We ran RPBE ΔSCF on r2SCAN+rVV10 geometries on a surface Ru atom (bonded to 9 Ru, and to C of the adsorbate; 1.2 Å below the adsorbate-free surface's top heavy atom) beside intact adsorbed thiophene on Ru(0001), with a quarter layer of O in hcp hollows (2×2) (coverage 0.99 per nm²) (remark: its lab check passed, but had no case like this; partly dissociated, with a bond stretched by over 18%; a bond of the surface opens) and found that its binding energy Eb of the ruthenium 3d5/2 level with respect to the Fermi energy after calibration to one experimental line is 279.61 eV and its Ru 3d5/2 binding energy shift relative to the substrate peak is -0.38 eV.